Simulation summary

Within r2SCAN+rVV10, the polar Pca2₁ phase of Hf0.5Zr0.5O2 with 6.25 cat.% Sc and 6.25 cat.% P (zero external stress, one Hf14Zr14Sc2P2O64 SQS supercell, one domain, index 1 for the long axis and 3 for the polar axis, pointing along P relative to fluorite) (remark: linear only in small strains) is found to have a clamped-ion elastic constant C33 of 427 GPa.